1. reaction step Ta(CH3O)5(NH3)(ad) → Ta(CH3OH)(CH3O)4(NH2)(ad) over ε-TaN(10-11) with nitrogen termination: harmonic transition-state theory on r²SCAN+rVV10//rev-vdW-DF2 (remark: the same calculation in rev-vdW-DF2 missed its lab check on barriers; the barrier may be too low, as DFT didn't follow the whole path; a much lower path may exist) log10(kf/s⁻¹) at 200 °C -5.6, log10(kf/s⁻¹) at 300 °C -2.4, log10(kf/s⁻¹) at 400 °C -0.1, log10(k_−1/s⁻¹), reverse step, T = 300 °C 2.8
2. H-passivated Si(110) surface with one H per top-layer Si, ordered monolayer of the alkene C20H40 (Si-H* + R-CH=CH2 → Si-CH2CH2R*, R = octadecyl), 4.79 molecules per square nanometre, with 2 in the computational cell: rev-vdW-DF2 (remark: not checked against measurements) energy of reaction per attached molecule starting from the unfunctionalised substrate and the gas (negative if downhill) -2.81 eV, area-normalised energy of reaction between the uncoated substrate and the vapour (negative when exothermic) -13.5 eV/nm²
3. bcc Mo Σ11 (332)[1-10] symmetric tilt grain boundary containing Ar, solute concentration at the boundary of 1 atom/0.93 nm²: DFT (PBEsol) (remark: only its sign in r2SCAN was checked against measurements) Rice-Wang change in work of separation per solute atom, solute left in its as-cleaved position (negative if embrittling) -5.15 eV
4. α-cristobalite SiO2(101) with a single-silanol density of 4.9 nm⁻², band of the bend of SiH bonded to two N and O (the lower in wavenumber of 2 such; one mode per cell) at the reacting site after the step O-SiMe3* + SiH(NMe2)3 → O-SiH(NMe2)2* + SiMe3(NMe2) (earlier: SiMe3(NMe2) binds at O-H and loses NMe2 as HNMe2), 1.6 nm² surface cell: r²SCAN+rVV10 (remark: not checked against measurements; the product may have lower forms) infrared band strength per cell for out-of-plane polarisation 25 km/mol
5. cristobalite-like GeSe2 (space group I-42d), I on Se's site: DD-RSH-CAM (remark: a charge may not be stable; this method missed its lab check) (3-/1-) transition level above the valence band 2.81 eV, (3-/1-) transition level below the conduction band 0.04 eV
6. zinc-blende aluminum antimonide, H interstitial (H_i), defect charge of +1: DFT (PBEsol) distance between H and its nearest Al neighbour 1.78 Å, distance between H and its nearest Sb neighbour 1.79 Å, H–Sb distance (2nd to 3rd nearest Sb atoms) 3.43 Å, H–Sb distance (4th nearest Sb atom) 3.46 Å, H–Al distance to the 2nd nearest Al atom 3.47 Å, distance from H to each of its 3rd to 4th closest Al neighbors 3.50 Å
7. fluorinated rutile GeO2(110) surface (5.6 terminal and 5.6 bridging F per nm²) after adsorption of 3.7 HF per nm², 1.07 nm² supercell: r²SCAN+rVV10 (remark: a rebuilt layer, which a real surface needn't reach; sensitive to the slab's thickness) modification-induced vacuum level shift, measured against the potential deep inside the slab -0.33 eV
8. rock-salt MgO with 1 Li for Mg and 1 F for O in 16 formula units, lowest arrangement found, stress-free, space group I4mm, pseudocubic axes a ≤ b ≤ c: r²SCAN+rVV10 (remark: not checked against measurements; includes local shifts around the defects) mean Mg polar displacement along the a axis 0.006 Å, average Mg polar off-centering along b 0.000 Å, avg. Mg polar shift ∥ c 0.000 Å, ionic contribution to the polarization based on formal charges 0.6 μC cm⁻²
9. single Al adatom at a close-packed step of Ag(100): r²SCAN+rVV10 (remark: this method missed its lab check on barriers) terrace migration energy for hopping, upper terrace 0.631 eV, diffusion barrier for hopping along the lower step edge 0.419 eV, activation energy for hopping down over the step edge, starting at the upper edge 0.804 eV, Schwoebel barrier for hopping over the step edge (descent saddle less terrace saddle) 0.256 eV, activation energy for step descent via the exchange mechanism, starting at the upper edge 0.263 eV, saddle-point energy for step descent by exchange relative to the terrace-diffusion saddle point -0.284 eV
10. bare WC(0001), ending in W, ordered monolayer of the amine C18H39N (R-NH2 → RNH2*, R = octadecyl), 4.55 molecules per square nanometre, with 1 in the computational cell: r²SCAN+rVV10 on rev-vdW-DF2 geometries (remark: not checked against measurements) energy of reaction per attached molecule starting from the unfunctionalised substrate and the gas (negative if downhill) -2.66 eV, work function of the bare surface 5.15 eV
11. amorphous In-Ga mixed oxide with a molar In-to-Ga ratio of 1:2, O atom (neighbours Ga at 1.84 Å (which has 4 O), In at 2.03 Å (4 O), In at 2.23 Å (4 O); 3.54 Å from the defect) at an O vacancy (charge 0; the missing O was bonded to 1 In and 2 Ga; nearest metals In at 1.6 Å, Ga at 1.7 Å, Ga at 2.4 Å, Ga at 3.2 Å and Ga at 3.7 Å): DFT (r2SCAN) (remark: not checked against measurements; a learned potential made the glass; with the core hole its sign may differ) initial-state contribution to the O 1s binding energy shift from the average over O atoms in the defect-free film 0.21 eV, ΔEB(O 1s, initial state) with respect to the same site in the defect-free cell -0.46 eV
12. N impurity at the fcc Rh Σ9 (114)[1-10] symmetric tilt GB, interstitial site, solute coverage 3.26 atoms/nm²: PBEsol + Landauer transport (remark: the same calculation in r2SCAN missed its lab check on pure metals' clean boundaries; may not be converged) change in specific resistance relative to the clean grain boundary 0.169 fΩ m², resistance-area product 0.588 fΩ m², mean electron reflection probability 58.1 %, conductance per area from the Landauer formula 0.9880 ×10¹⁵ S/m²
13. amorphous Ga-Zn oxide (Ga:Zn = 1:5), Zn atom (bonded to 4 O; 3.14 Å from the defect) at interstitial H (charge +1; as a hydroxyl; nearest metals Zn at 2.3 Å, Zn at 2.4 Å, Zn at 2.4 Å, Ga at 2.6 Å and Zn at 3.1 Å): DFT (r2SCAN) (remark: not checked against measurements; a learned potential made the glass; includes a lasting rearrangement of the glass; without the cell's charged background, about 0.2 eV higher per unit of positive charge; with the core hole its sign may differ) initial-state contribution to the Zn 1s binding energy shift from the average over Zn atoms in the defect-free film 0.49 eV, ΔEB(Zn 1s, initial state) with respect to the same site in the defect-free cell 0.13 eV
14. cubic AlOs (space group Pm-3m), vacancy-mediated migration of In, at an Os lattice site with a paired Os vacancy, rich limits bounded by the pure elements or by spontaneously forming vacancies, no competing compounds included: optB86b-vdW on r²SCAN geometries (remark: the same calculation in r2SCAN missed its lab check; an upper bound; diffusion in real samples may be far faster) Q with thermal equilibrium vacancies (Os-rich limit) 4.08 eV, Q with thermal equilibrium vacancies (Al-rich limit) 3.34 eV
15. rock-salt MgO:Ga,Li with 2 Ga_Mg and 2 Li_Mg in 16 formula units, most stable configuration found, cell and ions fully relaxed, P4/mmm symmetry: r²SCAN+rVV10 (remark: not checked against measurements) average Mg bond length 2.086 Å, shortest Mg–X bond (X = any bonded atom) 2.030 Å, effective coordination number (ECoN) of Mg 6, maximum displacement d_max of Mg from its ideal site 0.06 Å, average Li bond length 2.151 Å, shortest Li–X bond (X = any bonded atom) 2.081 Å
16. 2H-aluminum nitride, pair made of the H interstitial and Li substituting for Al (H_i–Li_Al), charge 0, spin 1/2, about Cs symmetry, nucleus: Al with 4 N at 1.87 to 1.93 Å and 1 Li at 2.62 Å, 1.93 Å from the atom with the most spin: DD-PBE0 on HSE06 geometries (remark: the isotropic part lacks core polarization) a_iso(²⁷Al) -23.1 MHz, b(²⁷Al) = (A∥ − A_iso)/2 1.60 MHz
17. Mn substituting for Ru at the Σ5 (210)[001] symmetric tilt grain boundary in CsCl-type RuAl, substituting on the most open Ru site, one solute atom per 1.19 nm²: DFT (r2SCAN) (remark: not checked against measurements) segregation energy from substitutional solution in the RuAl bulk (negative when the solute is bound) -0.62 eV
18. luzonite AlGa3As4, Mg interstitial (Mg_i), alloy with ordered site occupancies: DD-RSH-CAM (remark: a further charge may be stable; a lower state may be missing; this method missed its lab check) maximum stable charge state 2 e
19. S-doped 2H-MoSe2 (P63/mmc) with 1% of Se sites substituted (3.2×10²⁰ cm⁻³), bulk, supercell model with neutral dopants, fixed undoped r2SCAN+rVV10 lattice, Wyckoff site symmetry 3m: r²SCAN+rVV10 (remark: not checked against measurements) mean nearest-neighbour distance of sulfur 2.408 Å, S off-center displacement 0.17 Å, average distance from the original host atom to its nearest neighbors before substitution 2.530 Å
20. homogeneous gas reaction in which RhH(CO)3 oxidatively adds CH3OH to afford RhH2(CH3O)(CO)3: r²SCAN-D4//ωB97X-D3(BJ) (remark: the same calculation in ωB97M-V missed its lab check on transition metals' reaction enthalpies) molar reaction enthalpy ΔrH at T = 298 K 54.2 kJ/mol
21. periodic bulk crystal of PdCl2 (space group Pnnm), etch reaction PdCl2(s) + 2 THF(g) → PdCl2(THF)2(g): r²SCAN+rVV10 overall ΔE per removed atom 0.36 eV
22. gaseous BeMe2, name: dimethylberyllium: binary-encounter-Bethe (BEB) theory on G0W0 levels//ωB97X-D3(BJ) (remark: not checked against measurements) total electron ionization cross section at 100 eV 8.18 Å², total electron ionization cross section at 200 eV 6.30 Å², total electron ionization cross section at 500 eV 3.61 Å², total electron ionization cross section at 1000 eV 2.17 Å²
23. Si0.5Ge0.5(100)-(2×1), with one Cl on each dimer atom, recoil ejection of SiCl from the surface, kick 25° from the outward normal at a random open azimuth to the group SiCl as a whole, which has 3 Si-Ge bonds to the surface and whose Si lies 2.03 Å below the highest atom, 1.22 nm² cell at 0 K, one trajectory after a recoil of 7.851 eV: r²SCAN molecular dynamics magnetic moment summed over the atomic spheres of the SiCl at 135.42 fs 0.15 Bohr magnetons, magnetic moment summed over the atomic spheres of the SiCl at 165.8 fs 0.18 Bohr magnetons, magnetic moment summed over the atomic spheres of the SiCl at 200.35 fs 0.22 Bohr magnetons, magnetic moment summed over the atomic spheres of the SiCl at 235.75 fs 0.27 Bohr magnetons
24. amorphous In-Ga-Zn oxide (In:Ga:Zn = 3:1:1), In atom (bonded to 6 O; to 5 O without the defect; 3.15 Å from the defect) at an O vacancy with one H 3.6 Å away (charge -1; as H on metal; the missing O was bonded to 3 In; the metals nearest to the vacant site are Ga at 1.7 Å, In at 1.7 Å, In at 2.3 Å, In at 3.1 Å and In at 3.1 Å): LAK on r²SCAN geometries (remark: such values missed their lab check, which had only other elements; a learned potential made the glass; it may ionize in a larger cell; metals trap two of the electrons, and in HSE06 such forms are almost never as stable as charge +1) ¹¹⁵In C_Q 294 MHz